At the r2SCAN+rVV10 level, Ge$_3$SbGaTe$_6$ [No. 160] (remark: without LO-TO splitting) shows a highest phonon wavenumber at q = 0 (without LO–TO splitting) of 197 cm-1. According to LDA, InGa$_3$P$_3$Sb [No. 156] (+0.8% biaxial strain in the (11-20) plane) has an E(ε) − E(0) of 1.255 meV/atom and an average in-plane stress (tensile positive) of 1.149 GPa. At the PBEsol level, Li$_2$AuCl [No. 225] shows a conduction-band effective mass of 0.19 m_0. According to HSE06, Ba$_2$LaTaS$_6$ [No. 148] has a wavenumber of the lowest-lying optical phonon at the Brillouin zone centre (negative if imaginary) of 46.81 cm-1. According to r2SCAN, SrMgCu2Cd2 [P-3m1] has a wavenumber of the lowest-lying optical phonon at the Brillouin zone centre (negative if imaginary) of 62.17 cm-1. According to PBEsol, PtAu$_2$Hg [No. 35] has a volume of 17.2 Å³/atom. At the PBEsol level, β-MoB2 [R-3m] (at 5 GPa) (remark: without LO-TO splitting) shows a highest phonon wavenumber at q = 0 (without LO–TO splitting) of 949 cm-1. At the PBEsol level, CdZnSi$_2$SbP$_3$ [No. 1] shows a volume of 21.7 Å³/atom.